Calculated properties

polar o-HfO2 (Pca2_1) with a cation sublattice that is 12.5% Ta and 3.12% vacant, the vacancies compensating the Ta, fully relaxed Hf27Ta4O64 supercell, one special quasi-random structure by r²SCAN+rVV10 => average QTAIM atomic charge of Ta 3.04 e, average QTAIM atomic charge of Hf 2.73 e, average QTAIM atomic charge of O -1.34 e